With rev-vdW-DF2, we obtain for isolated Na adatom on an unsupported hBN monolayer (remark: a further charge may be stable) a favored charge state with the Fermi energy at the gap centre of 0.00 e.

With ωB97M-V//ωB97X-D3(BJ), we obtain for gaseous SeO2(OH)2 (name: dihydroxodioxoselenium) an O 2p contribution to the orbital from which the electron is removed in vertical ionisation of 98 % and a root-mean-square (RMS) radius of the orbital from which the electron is removed in vertical ionization of 1.6 Å.

Calculations on an O atom (bonded to 2 In, 1 Ga and 1 Zn; 2.95 Å from the defect) at interstitial H (charge -1; as H on metal; nearest metals In at 1.7 Å, Ga at 2.5 Å, Ga at 2.6 Å, Ga at 3.3 Å and Ga at 3.3 Å) in amorphous In-Ga-Zn oxide (In:Ga:Zn = 2:2:1) with HSE06 on r2SCAN geometries (remark: such values missed their lab check; a learned potential made the glass; the structure isn't a minimum in HSE06; usually not the lowest form at this charge) yield an electric quadrupole coupling constant C_Q of the O-17 nucleus of -3.26 MHz.

With HSE06, we obtain for wurtzite ZnO with 16.7% Na and 16.7% Ga on the cation sublattice (fully relaxed, single Zn32Na8Ga8O48 SQS, single domain) (remark: not checked against measurements) a 33 component of the piezoelectric stress tensor e of 0.99 C/m2, a 31 component of the piezoelectric stress tensor e of -0.46 C/m2, a 15 component of the piezoelectric stress tensor e of -0.36 C/m2 and an e31,f of -0.94 C/m2.

Calculations on a vacancy of O at the 180° domain wall on (11-20) in wurtzite ZnO (the armchair inversion boundary, charge +2, one defect per 116 Å² of wall) with HSE06 on r2SCAN+rVV10 geometries (remark: not checked against measurements; uncorrected for its images' field, which can attract the wall) yield a defect–domain-wall binding energy (positive = attractive) of 0.145 eV and an absolute energy difference between the two domains of 0.001 eV.

With DD-PBE0 on HSE06 geometries, we obtain for the Ag-H pair (Ag_{Si}–H_{i}) in Si (charge +1, spin 1/2, about C1 symmetry, nucleus: H with 1 Si at 1.55 Å and 1 Ag at 1.77 Å, part of the defect, 2.97 Å from the atom with the most spin) an A_iso(¹H) of -7.10 MHz, a ¹H dipolar hyperfine coupling T (A∥ = a_iso + 2T) of 2.45 MHz and a net spin within the atom's Voronoi cell of 0.025 electrons.

With r2SCAN ΔSCF on r2SCAN+rVV10 geometries, we obtain for an N atom (bonded to 2 H and C, and to Hf of the surface) of intact adsorbed BuNH2 on a-HfO2 functionalized with OH at 6.7 groups/nm² (0.84 nm⁻² coverage) (remark: its lab check passed, but had no case like this; one small patch, and a learned potential made the glass) a N 1s core ionization energy (relative to the vacuum level of the surface with no adsorbate, calibrated using one experimental peak) of 404.51 eV.

Calculations on a free-standing (011) slab of polar orthorhombic (Pca21) ZrO2 with 8 cation layers (P along c, 1 Cl⁻ added to the P+ surface and 1 H⁺ to the P− surface per 38 Å²) with r2SCAN on r2SCAN+rVV10 geometries (remark: not checked against measurements) yield a γ_surf (mean of both faces, relative to the crystal and free HCl at 0 K) of 1.0 J m⁻², an energy measured from the monoclinic (P21/c) bulk and a reservoir of free HCl at 0 K of 358.0 meV per cation and a ΔE_bulk of the parent phase relative to the m-phase (P21/c) of 50.0 meV per cation.

Calculations on tetragonal hafnium silicide (Hf2Si) (I4/mcm, #140) (r2SCAN-relaxed structure) with LAK yield a resistivity–mean free path product for transport along a, constant-λ approximation of 33.3 ×10⁻¹⁶ Ω m², a (ρ₀λ)_c, constant mean free path of 12.3 ×10⁻¹⁶ Ω m² and a ratio λ/⟨σ⟩ of mean free path to direction-averaged conductivity (constant λ) of 21.2 ×10⁻¹⁶ Ω m².

With r2SCAN on HSE06 geometries, we obtain for interstitial Cu in alpha-quartz SiO2 (P3221) (charge 0, spin 1/2, about C2 symmetry, nucleus: O with 2 Si at 1.60 to 1.64 Å, 3.56 Å from the atom with the most spin, mean of 2 alike) (remark: this charge is never the stable one; in a test radical the isotropic part was over 25% off the all-electron value) an isotropic ¹⁷O HFCC of -9.60 MHz and an electron–nuclear dipolar coupling constant T for ¹⁷O (A∥ = A_iso + 2T) of -1.70 MHz.

With HSE06 ΔSCF on r2SCAN+rVV10 geometries, we obtain for a surface N atom (bonded to 4 Ga; 2.5 Å below the surface's top heavy atom; one of 6 alike) of GaN(10-10), with one F on each top Ga and one H on each top N (remark: its lab check passed, but had no case like this) a N 1s binding energy (referenced to the vacuum level, calibrated to one measured line) of 404.05 eV and a N 1s chemical shift referenced to the substrate's own N 1s line of 0.17 eV.

Calculations on one HCl molecule in P2O5-SiO2 glass with an atomic ratio Si:P of 8:1 (model composition Si32P4O74) (lowest-energy interstitial site of one cell, centre 3.06 Å from the nearest pristine host atom, shortest contact with the host H···O 1.86 Å, static configuration) with r2SCAN+rVV10 (remark: the glass is a bond-switching model; for the intact gas, which may also react with the glass) yield a guest harm. vib. freq. (highest, glass fixed) of 2690 cm^-1, a harmonic vibrational frequency of the guest's 2nd highest mode with the glass atoms frozen of 460 cm^-1, a 3rd highest harmonic frequency from the guest-only partial Hessian of 350 cm^-1, a 4th highest harmonic vibrational wavenumber of the guest in the rigid glass of 120 cm^-1, a 5th highest harmonic vibrational wavenumber of the guest in the rigid glass of 80 cm^-1 and a 6th highest harmonic vibrational wavenumber of the guest in the rigid glass of 50 cm^-1.

Calculations on the reaction RuO4 → RuO3* + O* at a full inhibitor layer of HCOOH (bound by HCOOH → CHO2* + ½ H2; 6.7 per nm²), less one molecule per cell, on bare Cu(111) (1.48 nm² cell) with r2SCAN+rVV10 (remark: not checked against measurements; from a constrained structure, not a true saddle; the inhibitors move aside, over an unknown barrier) yield an energy of the transition state with respect to the separated reactants of -1.71 eV, a barrier height measured from the adsorbed state of 0.80 eV and a ΔE‡ shift of the TS level by the inhibitor (inhibited − uninhibited, best site on each) of 1.10 eV.

With PBEsol, we obtain for an isolated Ru adatom on one Pd layer pseudomorphic with W(110) (remark: not checked against measurements; the added element's arrangement is assumed) a hopping barrier along the easiest diffusion direction of 0.522 eV.

With r2SCAN+rVV10, we obtain for a surface Ru atom (bonded to H, O and 9 Ru; 1.1 Å below the adsorbate-free surface's top heavy atom; one of 2 alike) beside reacted B2H6 (split into B2H5 (on Ru) and H (on Ru)) on Ru(0001), with a quarter layer of O in hcp hollows (2×2) (coverage 0.99 per nm²) (remark: other products may be lower) a d_Ru-H of 1.89 Å, a d_Ru-O of 2.00 Å, a smallest bonded Ru–Ru distance of 2.55 Å and an upper end of the Ru–Ru bond-length range of 2.84 Å.

With B3LYP-D4/C-PCM, we obtain for the second transition state for Sc–O bond cleavage in the Sc2O3 cluster model ScF2(H2O)-OSc(OH)2(H2O) by HF and H3O⁺ in aqueous solution (3 further explicit waters, etchant at 1 mol/L, its parts already together, a path on which the metal first binds the new group; at this point: Sc-O breaks) a Sc–O(leaving group) distance of 3.149 Å and an imag. freq. (abs. value) of 51 cm^-1.

Calculations on an O atom (bonded to 2 Ga and 1 Zn; 3.98 Å from the defect) at interstitial H (charge -1; as a hydroxyl; nearest metals Zn at 2.3 Å, Ga at 2.4 Å, Ga at 2.4 Å, In at 2.8 Å and In at 3.2 Å) in amorphous indium gallium zinc oxide with an atomic ratio of In:Ga:Zn = 1:3:2 with HSE06 on r2SCAN geometries (remark: such values missed their lab check; a learned potential made the glass; metals trap two of the electrons, and in HSE06 such forms are almost never as stable as charge +1; includes a lasting rearrangement of the glass) yield an electric quadrupole coupling constant C_Q of the O-17 nucleus of 5.67 MHz.

Calculations on an O atom (neighbours Ga at 1.88 Å (which has 4 O), Zn at 2.00 Å (3 O), Zn at 2.10 Å (4 O), In at 2.18 Å (5 O); 2.97 Å from the defect) at an O vacancy (charge +2; the missing O was bonded to 1 In, 1 Ga and 2 Zn; nearest metals Zn at 2.2 Å, In at 2.5 Å, Ga at 2.7 Å, Zn at 3.0 Å and In at 3.5 Å) in amorphous InGaZnO4 (cooled at 3 K/ps) (1 eV broadening, energy scale calibrated to ZnO's measured peak) with LAK with a full core hole on r2SCAN geometries (remark: such values missed their lab check; a learned potential made the glass; includes a lasting rearrangement of the glass) yield a rising-edge energy at 0.25 Mb in the O K-edge absorption spectrum of 532.30 eV, an intensity-weighted mean energy of the O K-edge absorption (528–548 eV) of 538.30 eV, an energy position of peak 1 of 5 in the O K-edge X-ray absorption near-edge structure of 533.4 eV, an E_peak (O K-edge XAS, 2nd of 5 peaks) of 535.5 eV, a hν at O K-edge XAS peak 3 of 5 of 537.5 eV and an O K-edge XAS peak position (4th of 5 peaks) of 541.2 eV.

With HSE06 on r2SCAN geometries, we obtain for an O atom (bonded to 2 In and 1 Ga; 3.87 Å from the defect) at interstitial H (charge +1; as a hydroxyl; nearest metals Zn at 2.3 Å, Ga at 2.4 Å, Zn at 2.9 Å, Zn at 3.0 Å and In at 3.0 Å) in amorphous In-Ga-Zn oxide (In:Ga:Zn = 2:1:1) (remark: such values missed their lab check; a learned potential made the glass; the structure isn't a minimum in HSE06) an electric quadrupole coupling constant C_Q of the O-17 nucleus of 5.50 MHz.

With DLPNO-CCSD(T)/CBS//B3LYP-D4 plus ωB97M-V/SMD solvation, we obtain for the aqueous cleavage of the Si-N bond of Si(NH2)2F-NH2 (a cluster model of silicon nitride) by acid hydrolysis with H3O⁺ (3 further explicit waters, etchant at 1 mol/L, associative path) (remark: this method missed its lab check; ωB97M-V's Si-N barriers are far below those from measured etch rates) an activation free energy at 25 °C (largest rise from the reactants or any earlier minimum, on or off the pathway) of 52.9 kJ mol⁻¹ and a common logarithm of the transition-state theory (TST) rate per bond per second in 1 molar etchant at 25 °C of 3.5.

With harmonic transition-state theory on r2SCAN+rVV10//rev-vdW-DF2, we obtain for SiN* → N* + Si* on Mo(321) (remark: the same calculation in rev-vdW-DF2 missed its lab check on barriers; the barrier may be too low, as DFT didn't follow the whole path) a decadic logarithm of the forward rate coefficient in s⁻¹ at 200 °C of 8.2, a decadic logarithm of the forward rate coefficient in s⁻¹ at 300 °C of 9.0, a decadic logarithm of the forward rate coefficient in s⁻¹ at 400 °C of 9.6 and a log10(k_rev/s⁻¹) at 300 °C, per site at unit coverages of 4.5.

Calculations on interstitial H in amorphous In-Ga-Zn oxide (In:Ga:Zn = 3:1:2) (168-atom sample no. 3) with DD-PBE0 (remark: a learned potential made the glass; the activation energy is too high, to judge by measurements; corrected for the glass's own relaxation) yield an activation energy for long-range migration out of the deepest trap site, charge +1 of 1.40 eV.

Calculations on originally adsorbate-free amorphous Al2O3 following an uptake of 5.4 HF per nm² (cell area 1.11 nm²) with rev-vdW-DF2//r2SCAN+rVV10 (remark: a rebuilt layer, which a real surface needn't reach; one patch of a glass that a learned potential made; the slab may be too thin) yield a ΔE_vac vs. the unmodified surface (referenced to the potential deep in the slab) of -0.88 eV.

Calculations on an ordered monolayer of the phosphonic acid C18H39O3P (R-PO(OH)2 → RPO3H* + H*, R = octadecyl, H* on a surface anion) on clean monoclinic WO3(001) (1.84 molecules/nm², 1 per cell) with rev-vdW-DF2 (remark: this kind of calculation missed its lab check; such tilts were far too large; protons moved, so the layer isn't quite the equation's product) yield a tilt angle of the tails relative to the surface normal of 69 degrees.

Calculations on Ge diffusion by exchange with a vacancy in orthorhombic titanium silicide (TiSi2) (Fddd, #70) (substitutional on the Si site, paired with V_Si, lattice parameters a < b < c) with r2SCAN (remark: this method missed its lab check) yield an activation energy of diffusion at a fixed vacancy concentration of 0.41 eV.

With B2GP-PLYP-D3(BJ)//ωB97X-D3(BJ), we obtain for the gas-phase dissociative ionization e⁻ + iPrOH → CH3CH(CH2)OH + H⁺ + 2 e⁻ (parent molecule: isopropanol) (remark: this method's mean absolute error is over its lab check's limit) a thermodynamic threshold (T = 0 K) of 17.82 eV.

With ωB97M-V/SMD//B3LYP-D4 with no outer waters, we obtain for Al(C5HF6O2)(H2O)4²⁺ (aq) (octahedral, singlet, ligand bound by 2 carbonyl O; ligand, in any protonation state: hexafluoroacetylacetonate) an IAO charge on Al of 1.54 e, an intrinsic atomic orbital charge on the hexafluoroacetylacetonate ligand of -0.46 e, an average H2O ligand charge (IAO) of 0.23 e and a most positive IAO partial charge among the hydrogen atoms of 0.463 e.

Calculations on the gas-phase ion-pair dissociation e⁻ + MnOCl2 → MnCl2⁺ + O⁻ + e⁻ with ωB97M-V//ωB97X-D3(BJ) (remark: not checked against measurements; unsure, as CCSD(T) disagrees) yield a thermodynamic threshold (T = 0 K) of 11.43 eV.

Calculations on an adlayer of Cp on Si-terminated HfSi(210) (axes b < c < a) (2.14 nm² cell) with rev-vdW-DF2 yield a Φ(θ = 1.9 nm⁻²) of 4.04 eV, a Δq_Bader per adsorbate (mean, negative for electron gain) at 1.9 nm⁻² of -0.54 e, a Φ(θ = 2.3 nm⁻²) of 4.02 eV, a Δq_Bader per adsorbate (mean, negative for electron gain) at 2.3 nm⁻² of -0.55 e, a Φ(θ = 2.8 nm⁻²) of 3.98 eV and a Δq_Bader per adsorbate (mean, negative for electron gain) at 2.8 nm⁻² of -0.56 e.

With RPA@r2SCAN on r2SCAN+rVV10 geometries, we obtain for the 180° domain wall on (10-10) in wurtzite MgS (the zigzag inversion boundary IDB*) (remark: not checked against measurements; in a short cell, with convergence untested) a domain wall formation energy per unit area of 89 mJ/m² and a Peierls energy barrier for one-step translation of the whole domain wall of 200.0 mJ/m².

Calculations on a substitutional Hf impurity at the In site in indium nitride (InN) with HSE06 (remark: a further charge may be stable; this method missed its lab check) yield a q_max (stable charge states) of 1 e and a lowest stable defect charge state of 0.00 e.

With ωB97M-V/C-PCM//B3LYP-D4, we obtain for the aqueous cleavage of the Si-H bond of Si(OH)-H on an edge of a ten-atom cage cut from silicon and capped with H, as on a (100) face (a cluster model of silicon) by water (3 further explicit waters, in pure water, associative path) (remark: this method missed its lab check) a Gibbs energy of activation at 25 °C taken as the largest increase from the reactants or any preceding minimum of 121.3 kJ mol⁻¹ and a log10 of the Eyring rate constant per bond (s⁻¹) in pure water at 25 °C of -8.5.